DFT results

With DFT-PBEsol, we obtain for a neutral Al vacancy in In3Al2N5 in I-4m2 (50-atom cell) a computed gap between the highest occupied and lowest unoccupied levels of 0.179 eV.

With DFT-HSE06, we obtain for cryolite-type sodium hexafluorovanadate(III) a computed gap between the highest occupied and lowest unoccupied levels of 3.715 eV and a largest on-site spin moment of 1.653 Bohr magnetons.

With DFT-HSE06, we obtain for a Ti substitutional on Y in delafossite YCuO₂ in R3̄m (substitution level 1/7) a computed gap between the highest occupied and lowest unoccupied levels of 2.376 eV, a total magnetic moment per cell of 1 Bohr magnetons and a largest on-site spin moment of 0.880 Bohr magnetons.

With DFT-HSE06, we obtain for the neutral K vacancy (next to 4 Au and 2 I) in tetragonal K₅AuI₄ in I4/mmm (simulation box of 30 atoms) a computed gap between the highest occupied and lowest unoccupied levels of 0.000 eV.

With HSE12s, we obtain for the neutral I vacancy (next to 1 Ge and 2 Sr) in a sheet of SrGe₂I₆ (simulation box of 27 atoms) a computed gap between the highest occupied and lowest unoccupied levels of 1.410 eV, a total magnetic moment per cell of 1 Bohr magnetons and a largest on-site spin moment of 0.288 Bohr magnetons.

With WC, we obtain for the neutral Cs vacancy in orthorhombic CsCuSe₄ in P2₁2₁2₁ (simulation box of 48 atoms) a computed gap between the highest occupied and lowest unoccupied levels of 0.000 eV.

With DFT-PBEsol, we obtain for a Sn substitutional on In (site 1 of 3) in orthorhombic In₅GaSb₆ in Pmm2 (substitution level 1/20) a computed gap between the highest occupied and lowest unoccupied levels of 0.000 eV.

Calculations on a W substitutional on Hf in tetragonal hafnium oxide in P4₂/nmc (W doping level: 6.25%) with SOGGA yield a computed gap between the highest occupied and lowest unoccupied levels of 1.167 eV.

With r2SCANh, we obtain for a Ge substitutional on Al (site 4 of 4) in trigonal InAl₂P₃ in P3m1 (substitution level 1/16) a computed gap between the highest occupied and lowest unoccupied levels of 0.000 eV.

With rVV10, we obtain for W2SnS4Se2 in P1 a computed gap between the highest occupied and lowest unoccupied levels of 0.155 eV.

Calculations on a P substitutional on S (site 3 of 4) in monoclinic KYGeS₄ in P2₁ (substitution level 1/16) with HISS yield a computed gap between the highest occupied and lowest unoccupied levels of 1.850 eV, a total magnetic moment per cell of 1 Bohr magnetons and a largest on-site spin moment of 0.394 Bohr magnetons.

Calculations on an Ag substitutional on Cd (site 1 of 2) in orthorhombic ordered Cd₀.₇₅Hg₀.₂₅S₀.₅Te₀.₅ in Amm2 (substitution level 1/12) with DFT-HSE06 yield a computed gap between the highest occupied and lowest unoccupied levels of 0.000 eV.